Calculated properties

Ag2O3Te (space group C2/m), [100] axis strained uniaxially by -2% by DFT (PBE) => energy relative to the unstrained structure 0.280 meV/atom, σ_uniaxial (tensile > 0) -0.198 GPa
Pb2SSe (space group P4/mmm), +2.4% biaxial strain in the (001) plane by SCAN => energy relative to the unstrained structure 12.61 meV/atom, mean in-plane stress (negative in compression) 2.974 GPa
IrPtSi2 (space group P21/m), ε_biax = +1.5% in the (001) plane by PET-OMAD-S (machine-learned potential) => energy relative to the unstrained structure 6.678 meV/atom, mean in-plane stress (negative in compression) 4.728 GPa
Al3As2Sb (space group Imm2), shear strain of +2.25% between the [100] and [001] directions by PET-MAD-S 1.6 (machine-learned potential) => energy relative to the unstrained structure 2.028 meV/atom, σ_shear 1.098 GPa
ordered Mg0.5Zn0.5F2 (space group P-421m), (001)-plane biaxial strain: +2%, cell clamped out of plane by SevenNet-0+D3(BJ) (machine-learned potential) => energy relative to the unstrained structure 5.772 meV/atom, mean in-plane stress (negative in compression) 3.792 GPa
Ge4PbSi2Sn (space group Fmm2), ε_biax = -1.5% in the (001) plane by GFN1-xTB (tight binding) => energy relative to the unstrained structure 3.174 meV/atom, mean in-plane stress (negative in compression) -1.243 GPa
Al5As6Ga2InSb2 (space group Pm), [010] axis strained uniaxially by +2% by MACE-MPA-0 (machine-learned potential) => energy relative to the unstrained structure 2.284 meV/atom, σ_uniaxial (tensile > 0) 1.415 GPa
Ba2HgO4Zn (space group P2), (100)-plane biaxial strain: +4.5%, cell clamped out of plane by DFT (PBE) (remark: doubtful) => energy relative to the unstrained structure 30.46 meV/atom
ordered Ge0.25Si0.75O2 (space group Cmmm), ε_biax = -0.5% in the (001) plane by MACE-MPA-0 (machine-learned potential) => energy relative to the unstrained structure 0.591 meV/atom, mean in-plane stress (negative in compression) -2.245 GPa
Cd2Sn4S3Se3 (space group P2/m), +3% biaxial strain in the (100) plane by PET-OMAD-S (machine-learned potential) => energy relative to the unstrained structure 9.666 meV/atom, mean in-plane stress (negative in compression) 2.143 GPa
WZ InP, [0001] axis strained uniaxially by +1.2% by DFT (LDA) => energy relative to the unstrained structure 1.337 meV/atom, σ_uniaxial (tensile > 0) 1.435 GPa
PtNiGeSi (space group P21/m), +3% uniaxial strain along [010], other dimensions held by PET-MAD-S 1.6 (machine-learned potential) => energy relative to the unstrained structure 7.412 meV/atom, σ_uniaxial (tensile > 0) 5.368 GPa
Cu3Ni (space group R-3m), ε_biax = +1% in the (0001) plane by CHGNet 0.3.0 (machine-learned potential) => energy relative to the unstrained structure 1.925 meV/atom, mean in-plane stress (negative in compression) 2.580 GPa
HfO4W (space group P21), shear strain of +1.5% between the [100] and [010] directions by PET-OMat-S (machine-learned potential) => energy relative to the unstrained structure 1.040 meV/atom, σ_shear 1.993 GPa
Cd2MgO3 (space group P-3m1), ε_biax = -2% in the (0001) plane by DFT (PBEsol) => energy relative to the unstrained structure 7.491 meV/atom, mean in-plane stress (negative in compression) -5.051 GPa
SSe2TeZr2, nanosheet, +2% in-plane biaxial strain by DFT (PBEsol) => energy relative to the unstrained structure 6.507 meV/atom, average in-plane stress (tensile positive) 1.321 N/m